Calculated properties

Task: estimate the GGA-PBEsol result for TaW3Ni2 (Cmmm).
Answer: K0 273 GPa